Simulation summary

With optB88-vdW//rev-vdW-DF2, we obtain for the reaction CHNC* → CH* + CN* on Ir(111) (remark: not checked against measurements) an energy change of the surface reaction, each species adsorbed on its own of -0.62 eV.
Calculations on the elementary step SiHN(C(CH$_{3}$)(NCH$_{3}$))(CH$_{3}$)* → SiN(C(CH$_{3}$)(NCH$_{3}$))(CH$_{3}$)* + H* on the (10$\bar{1}$1) surface of ruthenium with r²SCAN+rVV10//rev-vdW-DF2 (remark: not checked against measurements) yield an energy change of the surface reaction, each species adsorbed on its own of -0.62 eV.
With HSE06-D3(BJ)//r²SCAN+rVV10, we obtain for the reaction MoF6 → MoF5* + F* at a full inhibitor layer of acetic acid (bound by AcOH + OH* → C2H3O2* + H2O; 3.4 per nm²), less one molecule per cell, on a-SiO$_{2}$ with an OH site density of 4.1 sites/nm² (1.45 nm² cell) (remark: not checked against measurements; one patch of a glass that a learned potential made; the slab has a lower form) an adsorbed-product state energy with respect to the isolated reactants of -0.06 eV.
Calculations on the reaction HfCl4 → HfCl3* + Cl* at a full inhibitor layer of trichloro(propyl)silane (bound by Si(nPr)Cl3 → SiC3H7* + 3 Cl*; 1.3 per nm²) on bare W(110) slab (1.48 nm² cell) with r²SCAN+rVV10 (remark: not checked against measurements; the inhibitors move aside, over an unknown barrier) yield an adsorbed-product state energy with respect to the isolated reactants of -2.32 eV.